Formula & Case & Functional & Remark & Core-level Mo 3d5/2 binding energy (from the Fermi level, calibrated to one measured line) [eV] & Core-level Mo 3d5/2 binding-energy shift (relative to the substrate's own line) [eV] & Initial-state part of the Mo 3d5/2 shift (relative to the substrate's own line) [eV] & Final-state (screening) part of the Mo 3d5/2 shift (relative to the substrate's own line) [eV] \\
\hline
clean Mo(110) & surface Mo atom (bonded to 10 Mo, and to Ni of the adsorbate; level with the adsorbate-free surface's top heavy atom) beside intact adsorbed NiCp2, areal coverage of 0.89 per square nanometer & r²SCAN ΔSCF on r²SCAN+rVV10 geometries & its lab check passed, but had no case like this; partly dissociated, with a bond stretched by over 18%; at best metastable, as a reacted form is lower & 227.70 & -0.19 & -0.08 & -0.11 \\